Simulation summary

## AlB2-type hafnium diboride [P6/mmm]
PBEsol+SOC results
formation energy from the elements: -1.09 eV atom⁻¹
experimental value: formation enthalpy -335.98 kJ/mol (AlB2 type, 298 K)

## ordered PbSe₀.₅S₁.₅ [Fmm2]
BEEF-vdW results
formation energy from the elements: -0.38 eV atom⁻¹

## K₂PbSeSO₈ [R3m]
DFT-r2SCAN results
formation energy from the elements: -1.60 eV atom⁻¹

## half-Heusler LiAlSn [F-43m]
PET-MAD-S 1.6 (machine-learned potential) results
formation energy from the elements: -0.23 eV atom⁻¹

## Al₃N₂P [P31m]
vdW-DF-cx results
remark: doubtful: it includes the strain energy of another functional's geometry
formation energy from the elements: -1.07 eV atom⁻¹

## Al₅P₃BiSb [R3m]
DFT-PBEsol results
formation energy from the elements: -0.26 eV atom⁻¹

## La₄Cu₃Ge [Pmm2]
MACE-MPA-0 (machine-learned potential) results
formation energy from the elements: -0.34 eV atom⁻¹

## RuAu₃ [Pm3̄m]
DFT (LDA) results
formation energy from the elements: 0.44 eV atom⁻¹

## TiRhP [P6̄2m]
MACE-MPA-0 (machine-learned potential) results
formation energy from the elements: -1.10 eV atom⁻¹

## Ba₄MgSn [P4/mmm]
LAK results
remark: doubtful: it includes the strain energy of another functional's geometry
formation energy from the elements: -0.24 eV atom⁻¹

## Mo2InGaO6 [Pm]
optPBE-vdW results
formation energy from the elements: -1.64 eV atom⁻¹

## PdNb₂S₄TeSe [Cm]
DFT-r2SCAN results
remark: doubtful: it includes the strain energy of another functional's geometry
formation energy from the elements: -0.87 eV atom⁻¹

## Ag₂B [Pnnm]
r²SCAN+SOC results
remark: doubtful: it includes the strain energy of another functional's geometry
formation energy from the elements: 0.82 eV atom⁻¹

## FrCs₃I₄ [Cmmm]
DFT-r2SCAN results
formation energy from the elements: -1.88 eV atom⁻¹

## Cu₂ZrSTe₂ [C2/m]
r²SCAN+D3(BJ) results
remark: doubtful: it includes the strain energy of another functional's geometry
formation energy from the elements: -0.76 eV atom⁻¹

## CsAg₂RhF₆ [R3̄]
DFT (LDA) results
remark: doubtful: it includes the strain energy of another functional's geometry
formation energy from the elements: -1.63 eV atom⁻¹

## ordered CaOBr₀.₅Cl₀.₅ [C2/m]
HSE06+D3(BJ) results
formation energy from the elements: -2.33 eV atom⁻¹

## Cu₃Ga₂ [C2/m]
DFT-r2SCAN results
formation energy from the elements: -0.05 eV atom⁻¹

## ZrTeHBr [R3m]
SevenNet-0+D3(BJ) (machine-learned potential) results
formation energy from the elements: -1.07 eV atom⁻¹

## BaInSi₂Ge [Imm2]
DFT-r2SCAN results
formation energy from the elements: -0.13 eV atom⁻¹

## HfV₂C₂ [R3̄m]
r²SCAN-L results
formation energy from the elements: -0.66 eV atom⁻¹

## La2B3C [Imm2]
AM05 results
remark: doubtful: it includes the strain energy of another functional's geometry
formation energy from the elements: -0.24 eV atom⁻¹

## RhGa₂In [I4̄m2]
vdW-DF2 results
formation energy from the elements: 0.04 eV atom⁻¹

## MgSn3O4 [Cmcm]
DFT-PBEsol results
formation energy from the elements: -1.40 eV atom⁻¹

## AlBAsSb [Pmm2]
PET-OMat-S (machine-learned potential) results
formation energy from the elements: 0.16 eV atom⁻¹

## TaTi₃Mo₄ [Pmmm]
rSCAN results
remark: doubtful: it includes the strain energy of another functional's geometry
formation energy from the elements: -0.06 eV atom⁻¹

## In₂GaAuO₆ [P1̄]
DFT-r2SCAN results
formation energy from the elements: -1.43 eV atom⁻¹

## Ti₂Ir₂NiCuAl₂ [P4̄m2]
DFT-r2SCAN results
formation energy from the elements: -0.79 eV atom⁻¹

## YCuS₂ [P3m1]
DFT-PBEsol results
formation energy from the elements: -1.44 eV atom⁻¹

## Mg₆SSe₂Te₃ [Pm]
DFT-r2SCAN results
formation energy from the elements: -1.27 eV atom⁻¹

## ordered BaMg₁.₅Cd₀.₅Sb₂ [C222]
MACE-MPA-0 (machine-learned potential) results
formation energy from the elements: -0.66 eV atom⁻¹

## ordered Sc₀.₅Al₀.₅BN₂ [Pm]
SevenNet-0 (machine-learned potential) results
formation energy from the elements: -1.08 eV atom⁻¹